At the rev-vdW-DF2 level, Mo3VS2Te6 (space group Pmm2) (-1.5% biaxial strain in the (010) plane) shows a distance from Te to its farthest first-shell neighbor of 2.750 Å and an εzz (z normal to the (010) plane) of 1.399 %. At the PBE+D3(BJ) level, BiSbTe3 (space group P21/m) (+1% biaxial strain in the (001) plane) shows a distance from Te to its farthest first-shell neighbor of 3.234 Å. At the PBEsol level, MgZn2SeTe2 (space group Imm2) shows a distance from Te to its farthest first-shell neighbor of 2.757 Å. According to r²SCAN, Ge2Sb2Te5 (space group Cm) (+3% uniaxial strain along [001]) has a distance from Te to its farthest first-shell neighbor of 3.485 Å and an average strain perpendicular to the loading direction of -0.520 %. According to r²SCAN, Ge2SeTe (space group Cm) (+1.5% uniaxial strain along [010]) has a distance from Te to its farthest first-shell neighbor of 3.417 Å and an average strain perpendicular to the loading direction of -0.603 %. According to r²SCAN+rVV10, WV3SeTe7 (space group Pm) (+1% biaxial strain in the (001) plane) has a distance from Te to its farthest first-shell neighbor of 2.844 Å and an εzz (z normal to the (001) plane) of -0.643 %. At the PBE+D3(BJ) level, Sb2As2Se3Te3 (space group Pm) (-1.2% uniaxial strain along [100]) shows a distance from Te to its farthest first-shell neighbor of 3.239 Å and an average strain perpendicular to the loading direction of 0.575 %. At the PBE level, Pb3Se2Te (space group C2/c) (-2.4% biaxial strain in the (100) plane) shows a distance from Te to its farthest first-shell neighbor of 3.240 Å and an εzz (z normal to the (100) plane) of 2.511 %. At the r²SCAN level, Cd2HgSTe2 (space group Imm2) (-1.6% uniaxial strain along [001]) shows a distance from Te to its farthest first-shell neighbor of 2.820 Å and an average strain perpendicular to the loading direction of 0.649 %. According to rev-vdW-DF2, WMo3Te8 (space group Pmm2) (+1.6% biaxial strain in the (010) plane) has a distance from Te to its farthest first-shell neighbor of 2.746 Å and an εzz (z normal to the (010) plane) of -0.839 %. According to r²SCAN, Cd3TeS2 (space group Cmc21) (+3.6% uniaxial strain along [100]) has a distance from Te to its farthest first-shell neighbor of 2.845 Å and an average strain perpendicular to the loading direction of -1.348 %. According to PBEsol, SnPbSeTe (space group P21/m) (+1.2% biaxial strain in the (100) plane) has a distance from Te to its farthest first-shell neighbor of 3.279 Å and an εzz (z normal to the (100) plane) of -0.770 %.